DFT results

Calculations on Ni2TiZr (C2/m) (at a pressure of 5 GPa) with DFT (PBEsol) yield a calculated band gap of 0.00 eV.